the reaction SiH2Cl2* → SiH2Cl* + Cl* on Si-terminated CoSi2(111) precovered with 1.8 PF3 per nm², 1.12 nm² cell by RPBE//rev-vdW-DF2 (remark: it binds differently on the clean surface) -> difference in gas-referenced transition-state energy between the covered and clean surfaces (covered − clean) -0.06 eV
surface reaction CoH(PF3)4(ads) → Co(PF3)4(ads) + H(ads) on Co/Si-terminated CoSi(100) initially covered with CH3 at 5.1 per nm², 1.56 nm² cell by optB88-vdW//rev-vdW-DF2 (remark: the same calculation in rev-vdW-DF2 missed its lab check on clean surfaces' barriers; the barrier may be too high, as the path starts above the reactants' lowest state; the clean surface's value is doubtful) -> difference in gas-referenced transition-state energy between the covered and clean surfaces (covered − clean) 0.40 eV
CH3OH* → CH2OH* + H* on Ru(0001) with 1.9 chd per nm², 1.59 nm² cell, chd: 1,3-cyclohexadiene by optB88-vdW//rev-vdW-DF2 (remark: the same calculation in rev-vdW-DF2 missed its lab check on clean surfaces' barriers; the clean surface's cell may differ in width) -> difference in gas-referenced transition-state energy between the covered and clean surfaces (covered − clean) 0.17 eV
reaction Ni(CH2CHCH2)(Cp)* → Ni(CH2CHCH2)* + (Cp)* on Ni/Si-terminated NiSi(111) precovered with 4.3 I per nm², 1.16 nm² cell by optB88-vdW//rev-vdW-DF2 (remark: the same calculation in rev-vdW-DF2 missed its lab check on clean surfaces' barriers; the layer rearranges into a higher form than its reference, and a lower one may exist; the clean surface was searched harder than the layer; DFT didn't follow the whole path; it binds differently on the clean surface; the clean surface's value is doubtful) -> difference in gas-referenced transition-state energy between the covered and clean surfaces (covered − clean) 1.25 eV
reaction Rh(MeCp)(chd)* + O* → Rh(cyclo[CH2CHCHCHCHCH])(MeCp)* + OH* on Rh(111) precovered with 7.6 O per nm², 1.57 nm² cell, chd: 1,3-cyclohexadiene by r2SCAN+rVV10//rev-vdW-DF2 (remark: the same calculation in rev-vdW-DF2 missed its lab check on clean surfaces' barriers; the layer has a lower arrangement that the search missed; the layer rearranges into a higher form than its reference, and a lower one may exist; the search may have missed a lower arrangement of the layer; the slab's lower magnetic state isn't used; it binds differently on the clean surface; the clean surface's cell may differ in width) -> difference in gas-referenced transition-state energy between the covered and clean surfaces (covered − clean) 0.47 eV
reaction Sc(MeCp)3* → Sc(cyclo[C(CH2)CHCHCHCH])(MeCp)2* + H* on Al/Sc-terminated Al3Sc(111) precovered with 3.4 C2H5 per nm², 2.03 nm² cell by RPBE//rev-vdW-DF2 (remark: the surface itself rearranges; the layer rearranges into a higher form than its reference, and a lower one may exist) -> difference in gas-referenced transition-state energy between the covered and clean surfaces (covered − clean) 1.74 eV
RuCl2(CO)3(a) → RuCl2(CO)2(a) + CO(a) on Al-terminated RuAl(100) with 5.6 adsorbed CH3 per nm², 1.07 nm² cell by RPBE//rev-vdW-DF2 (remark: the layer rearranges into a higher form than its reference, and a lower one may exist; it binds differently on the clean surface) -> difference in gas-referenced transition-state energy between the covered and clean surfaces (covered − clean) 2.88 eV
elementary step HCOOH* → HCOO* + H* over Mo(321) in the presence of 1.2 adsorbed PhEt molecules per nm², 1.67 nm² cell, PhEt: ethylbenzene by rev-vdW-DF2 (remark: this method missed its lab check on clean surfaces' barriers; the clean surface's cell may differ in width) -> difference in gas-referenced transition-state energy between the covered and clean surfaces (covered − clean) -0.20 eV
surface reaction Al(CH3)2Cl(ads) → Al(CH3)2(ads) + Cl(ads) on Al/Ni-terminated NiAl(110) initially covered with CO at 8.5 per nm², 0.94 nm² cell by optB88-vdW//rev-vdW-DF2 (remark: the same calculation in rev-vdW-DF2 missed its lab check on clean surfaces' barriers; the saddle has no imaginary mode on a rigid slab; it binds differently on the clean surface) -> difference in gas-referenced transition-state energy between the covered and clean surfaces (covered − clean) 0.53 eV
reaction Ir(EtCp)(cod)* → Ir(cod)* + (EtCp)* on Ir(211) precovered with 7.7 NH per nm², 1.82 nm² cell, cod: 1,5-cyclooctadiene by r2SCAN+rVV10//rev-vdW-DF2 (remark: the same calculation in rev-vdW-DF2 missed its lab check on clean surfaces' barriers; the saddle has no imaginary mode on a rigid slab; the clean surface was searched harder than the layer; DFT didn't follow the whole path; it binds differently on the clean surface) -> difference in gas-referenced transition-state energy between the covered and clean surfaces (covered − clean) 4.42 eV
decomposition of surface-bound NbCl5 to surface-bound NbCl4 and Cl on Si-terminated NbSi2(10-12) bearing an Cl precoverage of 7.8 per nm², 1.53 nm² cell by rev-vdW-DF2 (remark: this method missed its lab check on clean surfaces' barriers; the layer has a lower arrangement that the search missed; the saddle has no imaginary mode on a rigid slab; the surface itself rearranges; the layer rearranges into a higher form than its reference, and a lower one may exist; it binds differently on the clean surface) -> difference in gas-referenced transition-state energy between the covered and clean surfaces (covered − clean) 4.12 eV
Ti(C6H6)2* splitting into Ti(C6H6)* and C6H6* on the (111) facet of C54-TiSi2, Si-terminated, with 7.7 CH3 per nm² preadsorbed, 1.82 nm² cell by optB88-vdW//rev-vdW-DF2 (remark: the same calculation in rev-vdW-DF2 missed its lab check on clean surfaces' barriers; the surface itself rearranges; it binds differently on the clean surface; the clean surface's value is doubtful) -> difference in gas-referenced transition-state energy between the covered and clean surfaces (covered − clean) 1.49 eV
reaction SiCl4* → SiCl3* + Cl* on Si-terminated PtSi(011) (axes b < a < c) precovered with 3.8 PF3 per nm², 1.58 nm² cell by rev-vdW-DF2 (remark: this method missed its lab check on clean surfaces' barriers; the layer has a lower arrangement that the search missed; the barrier may be too high, as the path starts above the reactants' lowest state; the surface itself rearranges; the layer rearranges into a higher form than its reference, and a lower one may exist; it binds differently on the clean surface) -> difference in gas-referenced transition-state energy between the covered and clean surfaces (covered − clean) 0.73 eV
reaction SiH3Cl* → SiH3* + Cl* on Si-terminated MnP-type RhSi(011) (axes b < a < c) precovered with 4.4 PF3 per nm², 1.58 nm² cell by RPBE//rev-vdW-DF2 (remark: it binds differently on the clean surface; the clean surface's value is doubtful) -> difference in gas-referenced transition-state energy between the covered and clean surfaces (covered − clean) 2.39 eV
reaction Mo((CH3)3CN)2(N(CH3)2)2* → Mo(CH3C(CH2)(CH3)N)((CH3)3CN)(N(CH3)2)2* + H* on Si-terminated tetragonal MoSi2(112) precovered with 1.8 (CH3)3CN per nm², 1.65 nm² cell by r2SCAN+rVV10//rev-vdW-DF2 (remark: the same calculation in rev-vdW-DF2 missed its lab check on clean surfaces' barriers; the surface itself rearranges; it binds differently on the clean surface) -> difference in gas-referenced transition-state energy between the covered and clean surfaces (covered − clean) 1.55 eV
H loss from W(CH3)6* to give W(CH2)(CH3)5* and H* on the Si-terminated (112) facet of tetragonal-phase WSi2 already carrying 18.5 W adatoms per nm², 1.24 nm² cell by optB88-vdW//rev-vdW-DF2 (remark: the same calculation in rev-vdW-DF2 missed its lab check on clean surfaces' barriers; the layer is metastable; only an estimate, as no saddle converged; the clean surface's value is doubtful; further bonds break past the saddle; it binds differently on the clean surface) -> difference in gas-referenced transition-state energy between the covered and clean surfaces (covered − clean) -4.44 eV